Computed values

compound	symmetry	theory	remark	hole effective mass (harmonic mean over directions) [m_0]
Fe2Te3O12	P2_1/c	r²SCAN+rVV10	not the ground state; doubtful	2.783